formula  symmetry  functional  result
TiP$_2$O$_7$  P2$_1$/c  r2SCAN  electron DOS effective mass 3.3 m0; effective density of states at the conduction band edge at 300 K 1.5e+20 per cm³; CB1–CB2 separation 0.00 eV; m$_h$* 3.2 m0; density of states effective mass of holes 3.6 m0; valence band effective density of states N$_v$ at 300 K 1.7e+20 per cm³
CuCo(SO$_4$)$_2$  P2$_1$/c  r2SCAN+U  electron DOS effective mass 12 m0; effective density of states at the conduction band edge at 300 K 1e+21 per cm³; energy offset of the next same-spin conduction band 2.14 eV; m$_h$* 3.6 m0; density of states effective mass of holes 4.5 m0; valence band effective density of states N$_v$ at 300 K 2.4e+20 per cm³
C$_2$H$_{10}$ClN$_2$O$_2$P  P2$_1$  r2SCAN+rVV10  electron DOS effective mass 2.5 m0; effective density of states at the conduction band edge at 300 K 1e+20 per cm³; CB1–CB2 separation 0.39 eV; m$_h$* 4.2 m0; density of states effective mass of holes 9.6 m0; valence band effective density of states N$_v$ at 300 K 7.5e+20 per cm³
LaBiS$_3$  P2$_1$/m  r2SCAN+rVV10  electron DOS effective mass 1.3 m0; effective density of states at the conduction band edge at 300 K 3.7e+19 per cm³; CB1–CB2 separation 0.22 eV; m$_h$* 1.3 m0; density of states effective mass of holes 3.1 m0; valence band effective density of states N$_v$ at 300 K 1.3e+20 per cm³
C$_3$H$_5$ClCu$_2$N$_4$S  C2/c  r2SCAN+rVV10  electron DOS effective mass 12 m0; effective density of states at the conduction band edge at 300 K 1.1e+21 per cm³; CB1–CB2 separation 0.00 eV; m$_h$* 28 m0; density of states effective mass of holes 12 m0; valence band effective density of states N$_v$ at 300 K 1.1e+21 per cm³
C$_{24}$H$_{10}$Cr$_2$F$_4$O$_{10}$P$_2$  P$\bar{1}$  r2SCAN+rVV10  electron DOS effective mass 8.2 m0; effective density of states at the conduction band edge at 300 K 5.9e+20 per cm³; CB1–CB2 separation 0.20 eV; m$_h$* 26 m0; density of states effective mass of holes 13 m0; valence band effective density of states N$_v$ at 300 K 1.2e+21 per cm³
Gd2V2O7  P-1  r2SCAN+U  electron DOS effective mass 6.3 m0; effective density of states at the conduction band edge at 300 K 4e+20 per cm³; energy offset of the next same-spin conduction band 0.00 eV; energy separation to the opposite-spin conduction band minimum 0.63 eV; m$_h$* 8.6 m0; density of states effective mass of holes 6.9 m0
K$_3$Y$_2$PuS$_6$  C2/m  r2SCAN+rVV10  electron DOS effective mass 13 m0; effective density of states at the conduction band edge at 300 K 1.2e+21 per cm³; energy offset of the next same-spin conduction band 0.03 eV; energy separation to the opposite-spin conduction band minimum 0.47 eV; density of states effective mass of holes 17 m0; valence band effective density of states N$_v$ at 300 K 1.7e+21 per cm³
ordered CaSe$_{0.8}$S$_{0.2}$  Immm  r2SCAN+rVV10  electron DOS effective mass 1.0 m0; effective density of states at the conduction band edge at 300 K 2.5e+19 per cm³; CB1–CB2 separation 0.04 eV; m$_h$* 0.75 m0; density of states effective mass of holes 0.90 m0; valence band effective density of states N$_v$ at 300 K 2.1e+19 per cm³
Na$_2$Hf(PO$_4$)$_2$  P$\bar{3}$  r2SCAN  electron DOS effective mass 2.0 m0; effective density of states at the conduction band edge at 300 K 7e+19 per cm³; CB1–CB2 separation 0.17 eV; m$_h$* 7.3 m0; density of states effective mass of holes 18 m0; valence band effective density of states N$_v$ at 300 K 1.9e+21 per cm³
TeF4  P212121  r2SCAN+rVV10  electron DOS effective mass 4.5 m0; effective density of states at the conduction band edge at 300 K 2.4e+20 per cm³; CB1–CB2 separation 0.00 eV; m$_h$* 2.1 m0; density of states effective mass of holes 3.4 m0; valence band effective density of states N$_v$ at 300 K 1.6e+20 per cm³
RbGdSe$_2$  P6$_3$/mmc  r2SCAN+rVV10  electron DOS effective mass 1.1 m0; effective density of states at the conduction band edge at 300 K 2.8e+19 per cm³; energy offset of the next same-spin conduction band 0.00 eV; m$_h$* 0.99 m0; density of states effective mass of holes 2.9 m0; valence band effective density of states N$_v$ at 300 K 1.2e+20 per cm³
NaSc2PaS6  R3  r2SCAN  electron DOS effective mass 16 m0; effective density of states at the conduction band edge at 300 K 1.6e+21 per cm³; CB1–CB2 separation 0.07 eV; m$_h$* 2.6 m0; density of states effective mass of holes 5.9 m0; valence band effective density of states N$_v$ at 300 K 3.6e+20 per cm³
Sr(OH)Cl  P6$_3$mc  r2SCAN  electron DOS effective mass 0.42 m0; effective density of states at the conduction band edge at 300 K 6.9e+18 per cm³; CB1–CB2 separation 0.92 eV; m$_h$* 10 m0; density of states effective mass of holes 35 m0; valence band effective density of states N$_v$ at 300 K 5.2e+21 per cm³
Rb$_2$SnBr$_2$F$_4$  I4/mmm  r2SCAN+rVV10  electron DOS effective mass 0.57 m0; effective density of states at the conduction band edge at 300 K 1.1e+19 per cm³; CB1–CB2 separation 2.83 eV; m$_h$* 2.4 m0; density of states effective mass of holes 4.2 m0; valence band effective density of states N$_v$ at 300 K 2.2e+20 per cm³
La$_2$ZnPtO$_6$  P2$_1$/c  r2SCAN  electron DOS effective mass 2.1 m0; effective density of states at the conduction band edge at 300 K 7.4e+19 per cm³; CB1–CB2 separation 0.00 eV; m$_h$* 2.2 m0; density of states effective mass of holes 3.5 m0; valence band effective density of states N$_v$ at 300 K 1.6e+20 per cm³
TlBa3US6  R-3c  r2SCAN+rVV10  electron DOS effective mass 9.4 m0; effective density of states at the conduction band edge at 300 K 7.3e+20 per cm³; energy offset of the next same-spin conduction band 0.00 eV; m$_h$* 3.0 m0; density of states effective mass of holes 4.7 m0; valence band effective density of states N$_v$ at 300 K 2.5e+20 per cm³
La$_2$S$_3$  R$\bar{3}$c  r2SCAN+rVV10  electron DOS effective mass 5.5 m0; effective density of states at the conduction band edge at 300 K 3.2e+20 per cm³; CB1–CB2 separation 0.00 eV; m$_h$* 2.8 m0; density of states effective mass of holes 12 m0; valence band effective density of states N$_v$ at 300 K 1e+21 per cm³
CuZnNiF6  P42nm  r2SCAN+U  electron DOS effective mass 6.4 m0; effective density of states at the conduction band edge at 300 K 4e+20 per cm³; energy offset of the next same-spin conduction band 0.00 eV; energy separation to the opposite-spin conduction band minimum 2.56 eV; density of states effective mass of holes 25 m0; valence band effective density of states N$_v$ at 300 K 3.1e+21 per cm³
Pb$_2$NiWO$_6$  Fm$\bar{3}$m  r2SCAN+U  electron DOS effective mass 5.9 m0; effective density of states at the conduction band edge at 300 K 3.6e+20 per cm³; energy offset of the next same-spin conduction band 0.00 eV; m$_h$* 1.0 m0; density of states effective mass of holes 2.8 m0; valence band effective density of states N$_v$ at 300 K 1.1e+20 per cm³
LiAgP$_2$S$_6$  C2/c  r2SCAN  electron DOS effective mass 1.4 m0; effective density of states at the conduction band edge at 300 K 4e+19 per cm³; CB1–CB2 separation 0.12 eV; m$_h$* 1.9 m0; density of states effective mass of holes 3.5 m0; valence band effective density of states N$_v$ at 300 K 1.6e+20 per cm³
KNaTeO3·3H2O  P31c  r2SCAN  electron DOS effective mass 3.0 m0; effective density of states at the conduction band edge at 300 K 1.3e+20 per cm³; CB1–CB2 separation 0.22 eV; m$_h$* 4.1 m0; density of states effective mass of holes 9.6 m0; valence band effective density of states N$_v$ at 300 K 7.4e+20 per cm³
TlCu2MnCl8  P-1  r2SCAN+U+rVV10  electron DOS effective mass 5.1 m0; effective density of states at the conduction band edge at 300 K 2.9e+20 per cm³; energy offset of the next same-spin conduction band 0.08 eV; m$_h$* 2.9 m0; density of states effective mass of holes 3.7 m0; valence band effective density of states N$_v$ at 300 K 1.8e+20 per cm³
MgSiO$_3$  Pna2$_1$  r2SCAN  electron DOS effective mass 0.44 m0; effective density of states at the conduction band edge at 300 K 7.3e+18 per cm³; CB1–CB2 separation 1.69 eV; m$_h$* 6.2 m0; density of states effective mass of holes 5.4 m0; valence band effective density of states N$_v$ at 300 K 3.1e+20 per cm³
K3Na3ScCl8  R-3m  r2SCAN+rVV10  electron DOS effective mass 7.6 m0; effective density of states at the conduction band edge at 300 K 5.3e+20 per cm³; energy offset of the next same-spin conduction band 0.00 eV; m$_h$* 29 m0; density of states effective mass of holes 10 m0; valence band effective density of states N$_v$ at 300 K 8.1e+20 per cm³
Cs6Cd2O5  Cm  r2SCAN+rVV10  electron DOS effective mass 0.46 m0; effective density of states at the conduction band edge at 300 K 7.7e+18 per cm³; CB1–CB2 separation 1.13 eV; m$_h$* 6.6 m0; density of states effective mass of holes 9.5 m0; valence band effective density of states N$_v$ at 300 K 7.4e+20 per cm³
Rb$_2$NpBr$_2$Cl$_4$  I4/mmm  r2SCAN+rVV10  electron DOS effective mass 22 m0; effective density of states at the conduction band edge at 300 K 2.6e+21 per cm³; energy offset of the next same-spin conduction band 0.00 eV; m$_h$* 40 m0; density of states effective mass of holes 22 m0; valence band effective density of states N$_v$ at 300 K 2.6e+21 per cm³
Na$_2$CuPuCl$_8$  P$\bar{1}$  r2SCAN+rVV10  electron DOS effective mass 14 m0; effective density of states at the conduction band edge at 300 K 1.3e+21 per cm³; energy offset of the next same-spin conduction band 0.22 eV; energy separation to the opposite-spin conduction band minimum 1.09 eV; m$_h$* 6.8 m0; hole mass m$_h$ along the layers 5.4 m0
Bi$_2$MnGaO$_6$  P1  r2SCAN+U  electron DOS effective mass 1.5 m0; effective density of states at the conduction band edge at 300 K 4.4e+19 per cm³; energy offset of the next same-spin conduction band 1.56 eV; energy separation to the opposite-spin conduction band minimum 1.33 eV; m$_h$* 1.6 m0; density of states effective mass of holes 1.3 m0
TlCuTiSe3  P21/m  r2SCAN  electron DOS effective mass 2.7 m0; effective density of states at the conduction band edge at 300 K 1.1e+20 per cm³; CB1–CB2 separation 0.01 eV; m$_h$* 0.95 m0; density of states effective mass of holes 2.3 m0; valence band effective density of states N$_v$ at 300 K 8.6e+19 per cm³
ZrNiPb half-Heusler  -  r2SCAN  electron DOS effective mass 1.7 m0; effective density of states at the conduction band edge at 300 K 5.7e+19 per cm³; CB1–CB2 separation 1.49 eV; m$_h$* 0.74 m0; density of states effective mass of holes 2.2 m0; valence band effective density of states N$_v$ at 300 K 8.3e+19 per cm³
C24H26N4O6S2  P-1  r2SCAN+rVV10  electron DOS effective mass 14 m0; effective density of states at the conduction band edge at 300 K 1.3e+21 per cm³; CB1–CB2 separation 0.14 eV; m$_h$* 2.2 m0; density of states effective mass of holes 6.5 m0; valence band effective density of states N$_v$ at 300 K 4.1e+20 per cm³